TaRu3 (Pm-3m), neutral Ru vacancy, 32-atom cell, Ta-rich; DFT (PBEsol); formation energy: 2.3 eV
WMoS4, neutral S antisite on the Mo site in a sheet, relative to the pure elements, supercell of 36 atoms; PET-MAD-S 1.6 (machine-learned potential); formation energy: 5.9 eV
ScInN2 (R-3m), neutral N vacancy, 28-atom cell, from the pure elements; SevenNet-0 (machine-learned potential); formation energy: 2.7 eV
Bi2InSbTe6 (Cm), neutral Te vacancy (site 1 of 6), 30-atom cell, from the pure elements; vdW-DF-cx (remark: doubtful: it includes the strain energy of another functional's geometry); formation energy: 1.6 eV
MoP (P3m1), neutral B interstitial, in the phosphorus-rich limit, using a cell of 36 atoms; DFT (PBE) (remark: doubtful); formation energy: 2.3 eV
WC-type NbN, neutral N vacancy, in the niobium-rich limit, using a cell of 36 atoms; r2SCAN meta-GGA; formation energy: 2.1 eV
Al2PAs (R3m), neutral P self-interstitial, biaxially strained by -1% in the (0001) plane ({111} in cubic notation), cell of 28 atoms, elemental reference states; MACE-MPA-0 (machine-learned potential); formation energy: 2.8 eV
GeBiSbTe4, neutral Te vacancy (next to 3 Ge) in a sheet, 28-atom cell, from the pure elements; PET-OMat-S (machine-learned potential); formation energy: 1.2 eV
Hf2S3Se (P3m1), neutral Se vacancy, relative to the pure elements, supercell of 24 atoms; r²SCAN+D3(BJ)-ATM; formation energy: 4.0 eV
TiSe (Pnma), neutral Se vacancy, in the selenium-rich limit, using a cell of 32 atoms; PET-OMAD-S (machine-learned potential); formation energy: 4.2 eV
NbW3S8 (P-6m2), neutral S vacancy (site 2 of 4), relative to the pure elements, supercell of 36 atoms; PET-OMAD-S (machine-learned potential) (remark: doubtful: it includes the strain energy of another functional's geometry); formation energy: 3.4 eV
NbVC (P3m1), neutral V vacancy, 27-atom cell, from the pure elements; r2SCAN meta-GGA; formation energy: 4.6 eV
Ga3P2As (I-4m2), neutral Ga vacancy (next to 4 P), relative to the pure elements, supercell of 30 atoms; rSCAN (remark: doubtful: it includes the strain energy of another functional's geometry); formation energy: 4.5 eV
InAlN2 (R-3m), neutral Li interstitial, -0.5% biaxial epitaxial strain on (0001) (ordered-phase indexing), 28-atom simulation cell, elemental phases as reference; MACE-MPA-0 (machine-learned potential); formation energy: 2.1 eV
TaSn2S3Se3, neutral Se vacancy (site 1 of 3) in a sheet, relative to the pure elements, supercell of 27 atoms; r2SCAN meta-GGA (remark: doubtful: it includes the strain energy of another functional's geometry); formation energy: 1.5 eV
In3GaSe4 (P3m1), neutral Ga vacancy, relative to the pure elements, supercell of 32 atoms; PET-MAD-S 1.6+D3(BJ) (machine-learned potential); formation energy: 2.3 eV